Computed values

With r2SCAN+rVV10, we obtain for a disordered solid solution of Sn0.896Ge0.104Se (space group Pnma) an atomic volume of 26.9 Å³/atom.

With r2SCAN+rVV10 with HSE06 band edges, we obtain for a Tm-for-Mg substitution in Mg3Se2S (space group Cc) (Wyck. 4a, frac. coords. 0 0.08 0) (remark: further charges may be stable) a non-4f unpaired-electron count for net charge +1 of 0.00 and a non-4f unpaired-electron count for net charge 0 of 1.